Computed values

Q: What does rev-vdW-DF2 give for the reaction SiN(CH3)2* + H* → HN(CH3)2* + Si* on Si-terminated NbSi2(10-12) (remark: not checked against measurements)?
A: The Δ<sub>r</sub>E for separately adsorbed species is 0.47 eV.

Task: estimate the one-shot HSE06 on r2SCAN+rVV10 orbitals and geometries result for a substrate-free ZrO<sub>2</sub> film 8 cation layers thick, cut parallel to the (110) plane of the monoclinic P21/c crystal (H<sub>2</sub>O coverage of 5 per 39 Å² on each side) (remark: the same calculation in r2SCAN+rVV10 missed its lab check).
Answer: specific surface energy (mean of both faces, relative to the crystal and free H2O at 0 K) -0.63 J/m2 and adsorption energy per H<sub>2</sub>O relative to the bare film (negative if favorable) -0.965 eV

Task: estimate the DFT-PBEsol result for Ti(0001)-supported Mo6 cluster (unreacted with the surface) (remark: the same calculation in r2SCAN+rVV10 missed its lab check; rests on an intact structure that is metastable against reacting with the surface; the program warned about an electronic state; the slab's magnetism may be an artefact).
Answer: energy of the heaped or upright form less the flat-lying form 0.57 eV

Q: What does scalar-relativistic r2SCAN give for the Ar–Te pair (neutral atoms, isolated) (lowest electronic state found, positive when Te carries the partial positive charge)?
A: The net electric dipole at a pair distance of 2 Å is -3.34 D, the net electric dipole at a pair distance of 2.2 Å is -2.90 D, the net electric dipole at a pair distance of 2.4 Å is -2.45 D, the net electric dipole at a pair distance of 2.6 Å is -1.55 D, the net electric dipole at a pair distance of 2.8 Å is -1.11 D and the net electric dipole at a pair distance of 3 Å is -0.77 D.

Q: What does HSE06 on r2SCAN geometries give for an O atom (neighbours Ga at 1.86 Å (which has 4 O), Ga at 1.88 Å (4 O), Zn at 2.02 Å (4 O); 3.78 Å from the defect) at an O vacancy (charge 0; the missing O was bonded to 1 Ga and 2 Zn; nearest metals Zn at 1.4 Å, Ga at 1.5 Å, Zn at 2.2 Å, Ga at 3.2 Å and Ga at 3.5 Å) in a-Ga-Zn-O (cation ratio Ga:Zn = 1:2) (remark: such values missed their lab check; a learned potential made the glass; the sign means little, as η is near 1)?
A: The NQCC C_Q for ¹⁷O is -4.49 MHz and the asymmetry parameter η of the electric field gradient tensor is 0.97.

Q: What does HISS give for the (V<sub>O</sub>–V<sub>Ga</sub>) defect complex in IGZO (InGaZnO<sub>4</sub>) [P2/m] (ordered cation arrangement, O site bonded to 2 Ga and 2 Zn at 1.99 Å on average, net magnetization 2 μB (q = +1), 1 μB (q = 0)) (remark: one charge is never the lowest (negative U); such values missed their lab check)?
A: The luminescence band width at 0 K for capture of an electron by the defect with charge +1 is 0.51 eV.

Task: estimate the DFT (LDA) result for Al-doped, O-deficient anatase TiO<sub>2</sub> (2 Al_Ti + 1 V_O in 16 f.u.) (space group P2/m, lowest-energy configuration sampled, fully relaxed at zero pressure, a ≤ b in the parent anatase frame, single domain, strain held fixed, 0 K) (remark: the same calculation in r2SCAN+rVV10 missed its lab check; its symmetry isn't settled).
Answer: differential permittivity along b averaged over fields from −1 to +1 MV/cm 45.7, change in polarization along b on applying 1 MV/cm 3.96 μC cm⁻² and energy-storage density W at E = 1 MV/cm (E ∥ b) 1.97 J/cm³

Task: estimate the RPBE//rev-vdW-DF2 result for cyclo[C(CHCH)CH(O)CHCHCHCH] adsorbed on Ru(10-11) (remark: the same calculation in rev-vdW-DF2 missed its lab check).
Answer: formation energy relative to CH<sub>4</sub>(g), H<sub>2</sub>O(g) and H<sub>2</sub>(g) 9.69 eV

Q: What does DFT-PBEsol give for t-phase Hf<sub>0.5</sub>Zr<sub>0.5</sub>O<sub>2</sub> (space group P42/nmc) (film constrained in plane to the (001) net of the polar phase, biaxially strained by -1%, own lowest-energy orientation, alloy modeled by one Hf<sub>16</sub>Zr<sub>16</sub>O<sub>64</sub> SQS) (remark: not checked against measurements)?
A: The shortest lattice parameter of the pseudocubic cell is 4.984 Å, the intermediate pseudocubic lattice parameter is 5.075 Å and the largest of the three pseudocubic cell lengths is 5.190 Å.

Task: estimate the r2SCAN+rVV10 result for layered hexagonal Al<sub>0.83</sub>Sc<sub>0.17</sub>N alloyed with Lu (2.08% of the cation sublattice), flat layers imposed (fully relaxed, single Al<sub>39</sub>Sc<sub>8</sub>LuN<sub>48</sub> SQS).
Answer: average Bader charge of Al 2.52 e, average Bader charge of Lu 1.92 e, average Bader charge of Sc 1.88 e and average Bader charge of N -2.40 e

Q: What does r2SCAN + Boltzmann transport give for Si-terminated fluorite CoSi2(100) with one adsorbed H atom per cell (113 Å² surface cell) (remark: this method missed its lab check on pure metals; the bare face reconstructs in this cell)?
A: The complement of the specularity parameter, 1 - p (0 for specular scattering) is 0.546, the Δρ·d per surface, thick-film limit is 8.94 μΩ cm nm, the diffuse surface scattering cross section per defect is -9.9 Å² and the defect-induced increase in the resistivity-thickness product, scaled to a defect density of 1 nm⁻² is -1.62 μΩ cm nm.

Q: What does DFT-HSE06 give for wurtzite Al<sub>0.75</sub>Sc<sub>0.25</sub>N with 4.17% Lu on the cation sublattice (fully relaxed, single Al<sub>34</sub>Sc<sub>12</sub>Lu<sub>2</sub>N<sub>48</sub> SQS) (remark: this method missed its lab check)?
A: The calculated E<sub>gap</sub> (counting any defect levels) is 4.77 eV.